DFT results

- Rb2Pb2Te3 (Pnma, No. 62): HSE calculated minimum direct band gap 1.67 eV, calculated band gap with SOC 1.11 eV
- Ba2SiTe2S2 (P21/m, No. 11): HSE calculated minimum direct band gap 2.55 eV, calculated band gap with SOC 2.16 eV
- Ag2CuAsO4 (P1, No. 1): HSE calculated minimum direct band gap 1.70 eV, calculated band gap with SOC 1.07 eV
- LaSb3O9 (P21/m, No. 11): HSE calculated minimum direct band gap 3.31 eV
- BaSm2Mo4O16 (C2/c, No. 15): HSE (remark: 4f levels left out) calculated minimum direct band gap 4.81 eV
- La2HfSe5 (Pnma, No. 62): HSE calculated minimum direct band gap 1.44 eV, calculated density 7.13 g/cm³, ΔE vs. competing phases -6 meV atom⁻¹
- weberite-type La3TaO7 (Cmcm, No. 63): HSE calculated minimum direct band gap 5.21 eV, calculated band gap with SOC 5.07 eV, calculated density 7.16 g/cm³, ΔE vs. competing phases -44 meV atom⁻¹; vs measured: band gap 4.6 eV (orthorhombic weberite)
- Rb5NdO4 (Pbca, No. 61): HSE (remark: 4f levels left out) calculated minimum direct band gap 2.99 eV